First-principles data

We ran DFT (r2SCAN) on a neutral Sc vacancy in Sc2Cu2Bi (P4/mbm) (30-atom cell) and found that its D(E) averaged from about 0.4 eV below to about 0.4 eV above E_F is 0.585 states/eV per atom.